First-principles data

r²SCAN+D3(BJ) run on VPt3S4Se4 (space group Pm) finished: net spin moment = 0.08 Bohr magnetons per atom